Simulation summary

a-InGaZnO (In:Ga:Zn = 3:1:1), In atom (bonded to 6 O; 2.91 Å from the defect) at interstitial H (charge +1; as a hydroxyl; nearest metals In at 2.5 Å, Ga at 2.6 Å, In at 2.7 Å, In at 2.7 Å and In at 2.8 Å) | r2SCAN (remark: such values missed their lab check, which had only other elements; a learned potential made the glass) | quadrupole coupling constant C_Q of ¹¹⁵In: -270 MHz | quadrupolar asymmetry parameter η<sub>Q</sub>: 0.50